Computed values

| compound | symmetry | system | functional | remark | result |
|---|---|---|---|---|---|
| InGaZnO4 | P2/m | W on In's site, with its cations ordered, in its lowest form at each charge | r2SCAN meta-GGA | not checked against measurements | relaxation volume (charge +2, Fermi level at the valence band top) 2.9 Å³; relaxation volume (charge +2, Fermi level at the conduction band bottom) 9.2 Å³ |
| monoclinic HfO2 | P21/c | Hf-site vanadium, ground-state structure at each charge state q | DD-r2SCAN | not checked against measurements | relaxation volume (charge +1, Fermi level at the valence band top) -4.7 Å³; relaxation volume (charge +1, Fermi level at the conduction band bottom) -3.4 Å³; slope of the formation energy with tensile biaxial strain in the (001) plane (charge +1, Fermi level at the valence band top) 210 meV/%; slope of the formation energy with tensile strain under uniaxial stress along [100] (charge +1, Fermi level at the valence band top) 78 meV/% |
| 3C-SiC | F-43m | O_{C}-O_{C} associate, ground-state structure at each charge state q | DD-r2SCAN | not checked against measurements | relaxation volume (charge +2, Fermi level at the valence band top) 0.9 Å³; relaxation volume (charge +2, Fermi level at the conduction band bottom) 0.3 Å³; slope of the formation energy with tensile biaxial strain in the (001) plane (charge +2, Fermi level at the valence band top, minimum over orientations) -79 meV/%; slope of the formation energy with tensile biaxial strain in the (001) plane (charge +2, Fermi level at the valence band top, maximum over orientations) 102 meV/%; slope of the formation energy with tensile strain under uniaxial stress along [110] (charge +2, Fermi level at the valence band top, minimum over orientations) -191 meV/%; slope of the formation energy with tensile strain under uniaxial stress along [110] (charge +2, Fermi level at the valence band top, maximum over orientations) 107 meV/% |
| AlN | - | point defect Pd_{Al}, ground-state structure at each charge state q | r2SCAN meta-GGA | not checked against measurements | relaxation volume (charge +1, Fermi level at the valence band top) 5.7 Å³; relaxation volume (charge +1, Fermi level at the conduction band bottom) 12.4 Å³; slope of the formation energy with tensile biaxial strain in the (001) plane (charge +1, Fermi level at the valence band top) -103 meV/%; slope of the formation energy with tensile strain under uniaxial stress along [100] (charge +1, Fermi level at the valence band top) -37 meV/% |
| theta-Al2O3 | - | point defect Mg_{Al}, ground-state structure at each charge state q | HSEsol | not checked against measurements | relaxation volume (charge 0) 5.7 Å³ |
| α-quartz SiO2 | - | O_{i}-P_{Si} associate, ground-state structure at each charge state q | HSE06 hybrid DFT | not checked against measurements | relaxation volume (charge +1, Fermi level at the valence band top) 4.3 Å³; relaxation volume (charge +1, Fermi level at the conduction band bottom) 21.1 Å³; slope of the formation energy with tensile biaxial strain in the (001) plane (charge +1, Fermi level at the valence band top) 16 meV/%; slope of the formation energy with tensile strain under uniaxial stress along [100] (charge +1, Fermi level at the valence band top, minimum over orientations) 4 meV/%; slope of the formation energy with tensile strain under uniaxial stress along [100] (charge +1, Fermi level at the valence band top, maximum over orientations) 13 meV/% |
| diamond cubic Si | Fd-3m | Te on Si's site next to a vacancy of Si, in the lowest form on its migration path | DFT (PBEsol) | the same calculation in r2SCAN missed its lab check | relaxation volume (charge 0) -8.9 Å³ |
| GaN | - | Vac_{Ga}-Ge_{Ga} associate, ground-state structure at each charge state q | HSE06 hybrid DFT | not checked against measurements | relaxation volume (charge -2, Fermi level at the valence band top) 2.2 Å³; relaxation volume (charge -2, Fermi level at the conduction band bottom) -10.0 Å³; slope of the formation energy with tensile biaxial strain in the (001) plane (charge -2, Fermi level at the valence band top) -9 meV/%; slope of the formation energy with tensile strain under uniaxial stress along [100] (charge -2, Fermi level at the valence band top, minimum over orientations) -6 meV/%; slope of the formation energy with tensile strain under uniaxial stress along [100] (charge -2, Fermi level at the valence band top, maximum over orientations) -2 meV/% |
| β-Si3N4 | P63/m | Zn on Si's site, in its lowest form at each charge | HSE06 hybrid DFT | not checked against measurements | relaxation volume (charge 0) 9.2 Å³ |
| α-MoSi2 | I4/mmm | point defect Ti_{Mo} | DFT (PBEsol) | not checked against measurements | relaxation volume 1.1 Å³; slope of the formation energy with tensile biaxial strain in the (001) plane 27 meV/%; slope of the formation energy with tensile strain under uniaxial stress along [100] 10 meV/% |
| bixbyite In2O3 | - | point defect K_{i}, most stable configuration on the diffusion path | DFT (PBEsol) | a rival form or path lies close; not checked against measurements | relaxation volume (charge +1, Fermi level at the valence band top) 19.9 Å³; relaxation volume (charge +1, Fermi level at the conduction band bottom) 25.2 Å³ |
| L12 Al3Sc | Pm-3m | point defect Rh_{Sc} | DFT (PBEsol) | not checked against measurements | relaxation volume -3.6 Å³; slope of the formation energy with tensile biaxial strain in the (001) plane (minimum over orientations) 10 meV/%; slope of the formation energy with tensile biaxial strain in the (001) plane (maximum over orientations) 78 meV/%; slope of the formation energy with tensile strain under uniaxial stress along [100] (minimum over orientations) -24 meV/%; slope of the formation energy with tensile strain under uniaxial stress along [100] (maximum over orientations) 32 meV/% |
| hcp Ti | - | point defect Li_{Ti} | RPBE | the same calculation in PBEsol missed its lab check | relaxation volume -1.8 Å³; slope of the formation energy with tensile biaxial strain in the (001) plane 17 meV/%; slope of the formation energy with tensile strain under uniaxial stress along [100] 5 meV/% |
| GaP | - | point defect Vac_{P}, ground-state structure at each charge state q | HSE06 hybrid DFT | not checked against measurements | relaxation volume (charge +1, Fermi level at the valence band top) -6.0 Å³; relaxation volume (charge +1, Fermi level at the conduction band bottom) -9.2 Å³; slope of the formation energy with tensile biaxial strain in the (001) plane (charge +1, Fermi level at the valence band top, minimum over orientations) 25 meV/%; slope of the formation energy with tensile biaxial strain in the (001) plane (charge +1, Fermi level at the valence band top, maximum over orientations) 62 meV/%; slope of the formation energy with tensile strain under uniaxial stress along [110] (charge +1, Fermi level at the valence band top, minimum over orientations) -8 meV/%; slope of the formation energy with tensile strain under uniaxial stress along [110] (charge +1, Fermi level at the valence band top, maximum over orientations) 68 meV/% |
| cassiterite (SnO2) | - | point defect Mn_{Sn}, ground-state structure at each charge state q | HSE06 hybrid DFT | not checked against measurements | relaxation volume (charge -1, Fermi level at the valence band top) -2.4 Å³; relaxation volume (charge -1, Fermi level at the conduction band bottom) -11.2 Å³ |
| CoSi2 | Fm-3m | point defect Mo_{i} | r2SCAN meta-GGA | - | relaxation volume (192-site supercell) 13.8 Å³; distance from the defect atom to the nearest Si atom 2.47 Å; Bader charge of the Mo defect atom 0.28 e |
| MgO | - | Vac_{Mg}-F_{O} associate, ground-state structure at each charge state q | DD-r2SCAN | not checked against measurements | relaxation volume (charge -1, Fermi level at the valence band top) 2.4 Å³; relaxation volume (charge -1, Fermi level at the conduction band bottom) -8.0 Å³; slope of the formation energy with tensile biaxial strain in the (001) plane (charge -1, Fermi level at the valence band top, minimum over orientations) -62 meV/%; slope of the formation energy with tensile biaxial strain in the (001) plane (charge -1, Fermi level at the valence band top, maximum over orientations) -25 meV/%; slope of the formation energy with tensile strain under uniaxial stress along [110] (charge -1, Fermi level at the valence band top, minimum over orientations) -29 meV/%; slope of the formation energy with tensile strain under uniaxial stress along [110] (charge -1, Fermi level at the valence band top, maximum over orientations) -12 meV/% |
| HfZrO4 | Pc | point defect Rh_{Hf}, ordered alloy, lowest-energy configuration for each charge state | DD-r2SCAN | not checked against measurements | relaxation volume (charge +1, Fermi level at the valence band top) 0.6 Å³; relaxation volume (charge +1, Fermi level at the conduction band bottom) 2.7 Å³ |
| θ-TaN | P-6m2 | interstitial B, in the lowest form on its migration path | DFT (PBEsol) | a rival form or path lies close; not checked against measurements | relaxation volume 10.3 Å³ |
| zinc blende SiGe | F-43m | Vac_{Si}-Vac_{Ge} associate, ordered alloy, lowest-energy configuration for each charge state | HSEsol | the spin is unsure; not checked against measurements | relaxation volume (charge -1, Fermi level at the valence band top) -36.6 Å³; relaxation volume (charge -1, Fermi level at the conduction band bottom) -33.9 Å³; slope of the formation energy with tensile biaxial strain in the (001) plane (charge -1, Fermi level at the valence band top, minimum over orientations) 135 meV/%; slope of the formation energy with tensile biaxial strain in the (001) plane (charge -1, Fermi level at the valence band top, maximum over orientations) 375 meV/%; slope of the formation energy with tensile strain under uniaxial stress along [110] (charge -1, Fermi level at the valence band top, minimum over orientations) 32 meV/%; slope of the formation energy with tensile strain under uniaxial stress along [110] (charge -1, Fermi level at the valence band top, maximum over orientations) 327 meV/% |
| monoclinic Ga2O3 | - | point defect Na_{Ga}, ground-state structure at each charge state q | DD-r2SCAN | not checked against measurements | relaxation volume (charge 0) 8.1 Å³; slope of the formation energy with tensile biaxial strain in the (001) plane (charge 0) -126 meV/%; slope of the formation energy with tensile strain under uniaxial stress along [100] (charge 0) 31 meV/% |
| tetragonal GeO2 | - | point defect Al_{Ge}, ground-state structure at each charge state q | HSEsol | not checked against measurements | relaxation volume (charge 0) 0.6 Å³ |